Calculated properties

formula & symmetry & case & functional & remark & result \\
\hline
cubic ZrPt$_{3}$ & - & (001)-plane biaxial strain: +0.75% & HSE06 & without LO-TO splitting & top zone-centre optical mode 170 1/cm \\
MoSi$_{2}$C$_{3}$ & Imm2 & - & r2SCAN & without LO-TO splitting & top zone-centre optical mode 800 1/cm \\
Li5PS & P4/mmm & - & PET-OMat-S (machine-learned potential) & - & enthalpy of formation -0.95 eV per atom \\
NaLiZnSiSe$_{4}$ & Pc & - & PBEsol & - & lowest zone-centre optic mode frequency (negative when imaginary) 35.58 1/cm; direction-averaged optical dielectric constant 5.331; isotropically averaged refractive index n(λ → ∞) 2.309 \\
Heusler MnFe$_{2}$Ga & - & - & r2SCAN & not the ground state & atomic volume 12.4 Å^3/atom \\
Pd$_{3}$CuAu$_{2}$In$_{6}$ & R$\bar{3}$ & - & r2SCAN+D3(BJ)+SOC & - & enthalpy of formation -0.33 eV per atom \\
Sn$_{5}$C$_{4}$Ge & Cm & - & PBEsol & - & atomic volume 17.9 Å^3/atom \\
Mg$_{2}$Hf$_{2}$Pd & I4/mmm & - & HSE06 & - & DOS within ~0.2 eV of E$_{F}$ 0.870 states/eV per atom; stiffness matrix element C13 62.02 GPa; stiffness matrix element C33 86.36 GPa; stiffness matrix element C44 52.63 GPa \\
Ga2Te5 & I4/m & +2.25% uniaxial strain along [100] & HSE12 & - & atomic volume 33.3 Å^3/atom \\
NaRhTe$_{2}$ & P$\bar{3}$m1 & - & PET-MAD-S 1.6 (machine-learned potential) & - & K$_{0}$ 47 GPa \\
Li$_{4}$SrN$_{2}$ & I4$_{1}$/amd & - & HSE06 & - & calculated minimum direct energy gap 2.151 eV \\
AlBNP & P3m1 & -3% uniaxial strain along [1-100] & PBEsol & - & elastic strain energy 11.39 meV/atom; axial stress under uniaxial loading (tensile positive) -10.54 GPa \\
La2Rh2Ag & P2/m & -1.2% biaxial strain in the (001) plane & PBEsol & doubtful: it relaxed to a cell whose proportions differ from the given one's by over 8% & DOS within ~0.2 eV of E$_{F}$ 0.630 states/eV per atom; elastic strain energy 3.054 meV/atom; average in-plane stress (tensile positive) -1.951 GPa \\
RbCsTl$_{2}$BrCl$_{3}$ & Pm & - & r2SCAN & - & CBM effective mass 0.50 m0 \\
CaRuIrAs2 & I-4m2 & - & OFR2 & - & atomic volume 18.5 Å^3/atom \\
Ba$_{2}$NbSnO$_{6}$ & Fm$\bar{3}$m & - & HSE06 & - & DOS within ~0.2 eV of E$_{F}$ 0.160 states/eV per atom; Hill-averaged shear modulus G$_{H}$ 70.02 GPa; E$_{Hill}$ 180.3 GPa; stiffness matrix element C11 250.3 GPa; stiffness matrix element C12 87.34 GPa; stiffness matrix element C44 63.26 GPa \\
Zr$_{2}$TaNbGe$_{2}$ & Immm & (001)-plane biaxial strain: +3% & r2SCAN & - & DOS within ~0.2 eV of E$_{F}$ 0.480 states/eV per atom; elastic strain energy 31.12 meV/atom; average in-plane stress (tensile positive) 8.341 GPa \\
Sr$_{2}$SnF$_{8}$ & C2/m & - & PBEsol & - & K$_{0}$ 57 GPa \\
BaCu$_{2}$O$_{3}$ & Cmmm & - & MACE-MPA-0 (machine-learned potential) & - & maximum phonon frequency at Γ (simulation cell) 555.1 1/cm \\
HfTi$_{3}$Mo$_{2}$Pt$_{2}$ & I4mm & (110)-plane biaxial strain: -1.2% & PBEsol & - & calculated band-gap energy 0.00 eV \\
Ba2AlNbO6 & Fm-3m & at 6 GPa & LDA & - & direction-averaged optical dielectric constant 4.994; isotropically averaged refractive index n(λ → ∞) 2.235; optical birefringence (extraordinary minus ordinary) 0.000 \\
wurtzite BeS & P6$_{3}$mc & - & r2SCAN & - & lowest zone-centre optic mode frequency (negative when imaginary) 165.8 1/cm; κ$_{l}$,avg (300 K) 120.4 W/(m K); lattice thermal conductivity perpendicular to the c axis at 300 K 121.2 W/(m K); lattice thermal conductivity parallel to c (300 K) 118.8 W/(m K); isotropic average of the lattice thermal conductivity tensor at 300 K in the absence of isotopic disorder 129.4 W/(m K) \\
V$_{3}$Si$_{2}$Ge$_{4}$ & C2 & - & optB88-vdW & doubtful: it includes the strain energy of another functional's geometry & ΔH$_{mix}$ relative to VGe$_{2}$ (P6222) and VSi$_{2}$ (P6222) 26.51 meV/atom \\
Ba$_{2}$SrCaTe$_{4}$ & I4/mmm & - & MS-B86bl & - & enthalpy of formation -1.79 eV per atom \\